| Compound | Case | Functional | Remark | Result |
|---|---|---|---|---|
| an O vacancy near the interface of Al2SiO5 on GaN(0001) | 0.8 Å into the amorphous Al2SiO5 from interface 1, the Ga face, (0001), of GaN against Al2SiO5, total charge 0, reaction: the O vacancy + H2 → 2 H on its cations | r2SCAN+rVV10 + transition-state theory with a kT/h prefactor | one path at one site in one model; the reactants have a lower arrangement; not checked against measurements | log₁₀ of the forward reaction rate (s⁻¹) including zero-point energy at 125 °C 9.0; log₁₀ of the forward reaction rate (s⁻¹) including zero-point energy at 400 °C 10.8 |
| Ge dangling bond backed by two Si and one Ge near the interface of SiO2 on relaxed Si0.25Ge0.75(001) | 1.4 Å into the Si0.25Ge0.75 from interface 1, total charge 0, reaction: Ge-H → bare Ge + H in a nearby bond | RPBE + transition-state theory with a kT/h prefactor | one path at one site in one model; more than one step, with one saddle converged; the same calculation in HSE06 missed its lab check | log₁₀ of the forward reaction rate (s⁻¹) including zero-point energy at 125 °C -10.4; log₁₀ of the forward reaction rate (s⁻¹) including zero-point energy at 400 °C -0.6; log10 k_−1 (k_−1 in s⁻¹, reverse step, ZPE-corrected) at 125 °C 7.8; log10 k_−1 (k_−1 in s⁻¹, reverse step, ZPE-corrected) at 400 °C 10.1 |
| germanium dangling bond with three silicon neighbors near the interface between SiO2 and relaxed Si0.75Ge0.25(001) | 0.5 Å into the Si0.75Ge0.25 from interface 2, total charge 0, reaction: Ge• + H2O → Ge-OH + H | r2SCAN+rVV10 + transition-state theory with a kT/h prefactor | one path at one site in one model; the released atom ends up bonded, not free; the reactants have a lower arrangement; not checked against measurements | log₁₀ of the forward reaction rate (s⁻¹) including zero-point energy at 125 °C 3.6; log₁₀ of the forward reaction rate (s⁻¹) including zero-point energy at 400 °C 7.6 |
| Si_3≡C• defect near the interface of SiO2 on the polar faces of 4H-SiC | 0.8 Å into the 4H-SiC from interface 2, the C face, (000-1), of 4H-SiC against SiO2, total charge 0, reaction: C-H + HCl → C-Cl + H2 | r2SCAN+rVV10 + transition-state theory with a kT/h prefactor | one path at one site in one model; an end point may not be fully relaxed; the reactants have a lower arrangement; not checked against measurements | log₁₀ of the forward reaction rate (s⁻¹) including zero-point energy at 125 °C -58.5; log₁₀ of the forward reaction rate (s⁻¹) including zero-point energy at 400 °C -29.1 |
| oxygen vacancy (V_O) in the vicinity of the Si4O5N2/Si(001) interface | 1.3 Å into the Si from interface 2, total charge 0, reaction: Si-Si + H2 → Si-H + H-Si | HISS + transition-state theory with a kT/h prefactor | one path at one site in one model; not checked against measurements | log₁₀ of the forward reaction rate (s⁻¹) including zero-point energy at 125 °C -1.0; log₁₀ of the forward reaction rate (s⁻¹) including zero-point energy at 400 °C 4.9; log10 k_−1 (k_−1 in s⁻¹, reverse step, ZPE-corrected) at 125 °C -7.5; log10 k_−1 (k_−1 in s⁻¹, reverse step, ZPE-corrected) at 400 °C 1.1 |
| regular silicon–nitrogen bond near the interface of nitrided SiO2 on silicon(001) | 0.0 Å into the amorphous SiO2 from interface 2, total charge 0, reaction: Si-N + H2 → Si-H + H-N | HISS + transition-state theory with a kT/h prefactor | one path at one site in one model; not checked against measurements | log₁₀ of the forward reaction rate (s⁻¹) including zero-point energy at 125 °C -10.7; log₁₀ of the forward reaction rate (s⁻¹) including zero-point energy at 400 °C -0.8; log10 k_−1 (k_−1 in s⁻¹, reverse step, ZPE-corrected) at 125 °C -3.7; log10 k_−1 (k_−1 in s⁻¹, reverse step, ZPE-corrected) at 400 °C 3.3 |
| O_2Ge≡Si• center near the SiO2/Ge(001) interface | 1.1 Å into the amorphous SiO2 from interface 2, total charge 0, reaction: Si• + HCl → Si-Cl + H | RPBE + transition-state theory with a kT/h prefactor | one path at one site in one model; not checked against measurements | log₁₀ of the forward reaction rate (s⁻¹) including zero-point energy at 125 °C 8.5; log₁₀ of the forward reaction rate (s⁻¹) including zero-point energy at 400 °C 10.5 |
| a regular Si-O bond near the interface of amorphous La2O3 on amorphous SiO2 | 2.7 Å into the amorphous SiO2 from interface 1, total charge 0, reaction: Si-O + NH3 → Si-NH2 + H-O | HSE06 + transition-state theory with a kT/h prefactor | one path at one site in one model; not checked against measurements | log₁₀ of the forward reaction rate (s⁻¹) including zero-point energy at 125 °C -17.8; log₁₀ of the forward reaction rate (s⁻¹) including zero-point energy at 400 °C -5.0; log10 k_−1 (k_−1 in s⁻¹, reverse step, ZPE-corrected) at 125 °C -19.3; log10 k_−1 (k_−1 in s⁻¹, reverse step, ZPE-corrected) at 400 °C -5.9 |